Simulation summary

Within r2SCAN+rVV10, layered hexagonal (held flat) AlN with Sc on 16.7% of the cation sites (clamped to the wurtzite phase's (0001) plane at +3% biaxial strain, one quasi-random Al40Sc8N48 cell) (remark: not checked against measurements) is found to have an energy referenced to the wurtzite film of 134.7 meV per formula unit.
lanthanum-doped GaN, hexagonal BN-like polymorph with planarity enforced, 16.7% cation-site doping (+2% biaxial strain relative to the wurtzite phase's (0001) plane, one Ga40La8N48 SQS cell) was studied in r2SCAN (remark: not checked against measurements), where its energy referenced to the wurtzite film equals 386.0 meV per formula unit.
Within r2SCAN, scandium-doped GaN, hexagonal BN-like polymorph with planarity enforced, 50% cation-site doping (+3% biaxial strain relative to the wurtzite phase's (0001) plane, one Ga24Sc24N48 SQS cell) (remark: not checked against measurements) is found to have an energy referenced to the wurtzite film of 72.4 meV per formula unit.
boron-doped GaN, hexagonal BN-like polymorph with planarity enforced, 8.33% cation-site doping (+3% biaxial strain relative to the wurtzite phase's (0001) plane, one Ga44B4N48 SQS cell) was studied in r2SCAN+rVV10 (remark: not checked against measurements), where its energy referenced to the wurtzite film equals 384.5 meV per formula unit.
boron-doped GaN, hexagonal BN-like polymorph with planarity enforced, 4.17% cation-site doping (+3% biaxial strain relative to the wurtzite phase's (0001) plane, one Ga46B2N48 SQS cell) was studied in PBEsol (remark: not checked against measurements), where its energy referenced to the wurtzite film equals 402.8 meV per formula unit.
Within r2SCAN+rVV10, layered hexagonal (held flat) AlN with Ca on 8.33% of the cation sites and Si on 8.33% of the cation sites (clamped to the wurtzite phase's (0001) plane at -2% biaxial strain, one quasi-random Al40Ca4Si4N48 cell) (remark: not checked against measurements) is found to have an energy referenced to the wurtzite film of 631.2 meV per formula unit.
Within r2SCAN+rVV10, lanthanum-doped GaN, hexagonal BN-like polymorph with planarity enforced, 8.33% cation-site doping (+3% biaxial strain relative to the wurtzite phase's (0001) plane, one Ga44La4N48 SQS cell) (remark: not checked against measurements) is found to have an energy referenced to the wurtzite film of 392.1 meV per formula unit.
Within RPA@r2SCAN on r2SCAN+rVV10 geometries, layered hexagonal (held flat) AlN (clamped to the wurtzite phase's (0001) plane at -3% biaxial strain) (remark: not checked against measurements) is found to have an energy referenced to the wurtzite film of 699.9 meV per formula unit.
Within HSE06 on r2SCAN+rVV10 geometries, scandium-doped AlN, hexagonal BN-like polymorph with planarity enforced, 33.3% cation-site doping (+3% biaxial strain relative to the wurtzite phase's (0001) plane, one Al32Sc16N48 SQS cell) (remark: not checked against measurements) is found to have an energy referenced to the wurtzite film of 65.5 meV per formula unit.
yttrium-doped AlN, hexagonal BN-like polymorph with planarity enforced, 16.7% cation-site doping (+1% biaxial strain relative to the wurtzite phase's (0001) plane, one Al40Y8N48 SQS cell) was studied in LDA (remark: not checked against measurements), where its energy referenced to the wurtzite film equals 299.0 meV per formula unit.
Within r2SCAN+rVV10, indium-doped AlN, hexagonal BN-like polymorph with planarity enforced, 16.7% cation-site doping (+1% biaxial strain relative to the wurtzite phase's (0001) plane, one Al40In8N48 SQS cell) (remark: not checked against measurements) is found to have an energy referenced to the wurtzite film of 436.1 meV per formula unit.
scandium-doped GaN, hexagonal BN-like polymorph with planarity enforced, 41.7% cation-site doping (-2% biaxial strain relative to the wurtzite phase's (0001) plane, one Ga28Sc20N48 SQS cell) was studied in LDA (remark: not checked against measurements), where its energy referenced to the wurtzite film equals 378.5 meV per formula unit.
lutetium-doped AlN, hexagonal BN-like polymorph with planarity enforced, 16.7% cation-site doping (+1% biaxial strain relative to the wurtzite phase's (0001) plane, one Al40Lu8N48 SQS cell) was studied in LDA (remark: not checked against measurements), where its energy referenced to the wurtzite film equals 275.8 meV per formula unit.
Within PBEsol, gadolinium-doped GaN, hexagonal BN-like polymorph with planarity enforced, 8.33% cation-site doping (-2% biaxial strain relative to the wurtzite phase's (0001) plane, one Ga44Gd4N48 SQS cell) (remark: not checked against measurements) is found to have an energy referenced to the wurtzite film of 559.6 meV per formula unit.
Within HSE06 on r2SCAN+rVV10 geometries, scandium-doped GaN, hexagonal BN-like polymorph with planarity enforced, 25% cation-site doping (-1% biaxial strain relative to the wurtzite phase's (0001) plane, one Ga36Sc12N48 SQS cell) (remark: not checked against measurements) is found to have an energy referenced to the wurtzite film of 448.4 meV per formula unit.
Within HSE06 on r2SCAN+rVV10 geometries, gallium-doped Al0.75Sc0.25N, hexagonal BN-like polymorph with planarity enforced, 8.33% cation-site doping (+3% biaxial strain relative to the wurtzite phase's (0001) plane, one Al32Sc12Ga4N48 SQS cell) (remark: not checked against measurements) is found to have an energy referenced to the wurtzite film of 127.8 meV per formula unit.
Within LDA, yttrium-doped Al0.75Sc0.25N, hexagonal BN-like polymorph with planarity enforced, 16.7% cation-site doping (+2% biaxial strain relative to the wurtzite phase's (0001) plane, one Al28Sc12Y8N48 SQS cell) (remark: not checked against measurements) is found to have an energy referenced to the wurtzite film of 95.7 meV per formula unit.
Within LDA, magnesium-doped ZnO, hexagonal BN-like polymorph with planarity enforced, 66.7% cation-site doping (+1% biaxial strain relative to the wurtzite phase's (0001) plane, one Mg32Zn16O48 SQS cell) (remark: not checked against measurements) is found to have an energy referenced to the wurtzite film of 78.7 meV per formula unit.
lanthanum-doped Al0.67Sc0.33N, hexagonal BN-like polymorph with planarity enforced, 8.33% cation-site doping (-1% biaxial strain relative to the wurtzite phase's (0001) plane, one Al28Sc16La4N48 SQS cell) was studied in PBEsol (remark: not checked against measurements), where its energy referenced to the wurtzite film equals 317.8 meV per formula unit.
Within r2SCAN, layered hexagonal (held flat) Al0.67Sc0.33N with Y on 8.33% of the cation sites (clamped to the wurtzite phase's (0001) plane at -1% biaxial strain, one quasi-random Al28Sc16Y4N48 cell) (remark: not checked against measurements) is found to have an energy referenced to the wurtzite film of 298.8 meV per formula unit.
Within r2SCAN+rVV10, layered hexagonal phase of AlN containing magnesium at 16.7% and tantalum at 8.33% of the cation sites, constrained to stay flat (-2% biaxial strain relative to the wurtzite phase's (0001) plane, one Al36Mg8Ta4N48 SQS cell) (remark: not checked against measurements) is found to have an energy referenced to the wurtzite film of 476.2 meV per formula unit.
layered hexagonal (held flat) GaN with Sc on 16.7% of the cation sites (clamped to the wurtzite phase's (0001) plane at -2% biaxial strain, one quasi-random Ga40Sc8N48 cell) was studied in LDA (remark: not checked against measurements), where its energy referenced to the wurtzite film equals 565.8 meV per formula unit.
boron-doped AlN, hexagonal BN-like polymorph with planarity enforced, 4.17% cation-site doping (-3% biaxial strain relative to the wurtzite phase's (0001) plane, one Al46B2N48 SQS cell) was studied in r2SCAN+rVV10 (remark: not checked against measurements), where its energy referenced to the wurtzite film equals 657.4 meV per formula unit.
Within r2SCAN+rVV10, lutetium-doped GaN, hexagonal BN-like polymorph with planarity enforced, 8.33% cation-site doping (-1% biaxial strain relative to the wurtzite phase's (0001) plane, one Ga44Lu4N48 SQS cell) (remark: not checked against measurements) is found to have an energy referenced to the wurtzite film of 566.9 meV per formula unit.
Within r2SCAN+rVV10, gadolinium-doped AlN, hexagonal BN-like polymorph with planarity enforced, 16.7% cation-site doping (+1% biaxial strain relative to the wurtzite phase's (0001) plane, one Al40Gd8N48 SQS cell) (remark: not checked against measurements) is found to have an energy referenced to the wurtzite film of 368.8 meV per formula unit.
yttrium-doped GaN, hexagonal BN-like polymorph with planarity enforced, 8.33% cation-site doping (+1% biaxial strain relative to the wurtzite phase's (0001) plane, one Ga44Y4N48 SQS cell) was studied in r2SCAN (remark: not checked against measurements), where its energy referenced to the wurtzite film equals 457.4 meV per formula unit.
Within LDA, layered hexagonal (held flat) AlN with Mg on 25% of the cation sites and Ta on 12.5% of the cation sites (clamped to the wurtzite phase's (0001) plane at -2% biaxial strain, one quasi-random Al30Mg12Ta6N48 cell) (remark: not checked against measurements) is found to have an energy referenced to the wurtzite film of 339.2 meV per formula unit.
Within PBEsol, boron-doped Al0.67Sc0.33N, hexagonal BN-like polymorph with planarity enforced, 8.33% cation-site doping (0% biaxial strain relative to the wurtzite phase's (0001) plane, one Al28Sc16B4N48 SQS cell) (remark: not checked against measurements) is found to have an energy referenced to the wurtzite film of 157.6 meV per formula unit.
layered hexagonal (held flat) ZnO with Mg on 33.3% of the cation sites (clamped to the wurtzite phase's (0001) plane at 0% biaxial strain, one quasi-random Zn32Mg16O48 cell) was studied in PBEsol (remark: not checked against measurements), where its energy referenced to the wurtzite film equals 198.7 meV per formula unit.
layered hexagonal (held flat) GaN with La on 33.3% of the cation sites (clamped to the wurtzite phase's (0001) plane at 0% biaxial strain, one quasi-random Ga32La16N48 cell) was studied in r2SCAN (remark: not checked against measurements), where its energy referenced to the wurtzite film equals 284.6 meV per formula unit.
h-BN-like layered hexagonal ZnO (layers held flat) (epitaxially strained to the (0001) plane of the wurtzite phase at +1% biaxial strain) was studied in r2SCAN (remark: not checked against measurements), where its energy referenced to the wurtzite film equals 199.0 meV per formula unit.
layered hexagonal (held flat) AlN with La on 16.7% of the cation sites (clamped to the wurtzite phase's (0001) plane at +1% biaxial strain, one quasi-random Al40La8N48 cell) was studied in LDA (remark: not checked against measurements), where its energy referenced to the wurtzite film equals 384.7 meV per formula unit.